Computed values

ScPt2Zn intermetallic (space group P4/mmm, #123), (110)-oriented surface, 9.3 Å slab; DFT (r2SCAN); surface energy γ 1.20 J/m2